At the r²SCAN+rVV10 level, a surface Si atom (bonded to 3 Si, and to Cl and W of the adsorbate; 0.6 Å below the adsorbate-free surface's top heavy atom; one of 2 alike) beside reacted WCl5 (split into Cl3W (on Si) and 2 × Cl (on Si)) on bare (100)-oriented silicon surface with asymmetric dimers in a primitive (2×2) pattern (surface concentration Γ = 0.85 nm⁻²) (remark: other products may be lower) shows a length of the shortest silicon–silicon bond of 2.31 Å, a longest Si–Si bond of 2.41 Å, an interatomic distance of the Si-Cl bond (substrate to adsorbate) of 2.22 Å and an interatomic distance of the Si-W bond (substrate to adsorbate) of 2.97 Å.